[a mean-field microkinetic model on RPBE//rev-vdW-DF2 (worse than guessing on published processes)] thermal ALD of CoSi2 on Si-terminated CoSi2(111) from Co(EtCp)2, then SiH2Cl2, doses: 10 Pa for 2 s then 100 Pa for 10 s, with 5 s purges (remark: this model missed its lab check; growth from the precursor alone may be false; the model has no sink for the precursor's carbon, so any that stays limits growth; no growth of CoSi2; that may be false, as this functional puts deposition too far uphill): net Co growth per cycle (400 °C) = 0.00 atoms/nm², net Si growth per cycle (400 °C) = 0.00 atoms/nm²
[a mean-field microkinetic model on optB88-vdW//rev-vdW-DF2 (worse than guessing on published processes)] thermal CoSi ALD with [Co(acac)2] as the precursor followed by SiCl4 and then H2 as co-reactants on the mixed Co–Si termination of CoSi(100), doses: 10 Pa for 2 s then 100 Pa for 10 s then 100 Pa for 10 s, with 5 s purges, acac: acetylacetonate (remark: this model missed its lab check; growth from the precursor alone may be false; the model has no sink for the precursor's carbon, so any that stays limits growth; some by-products' volatility is assumed; self-limited growth, with solid SiC favoured): net Co growth per cycle (300 °C) = 0.28 atoms/nm², net Si growth per cycle (300 °C) = 0.28 atoms/nm²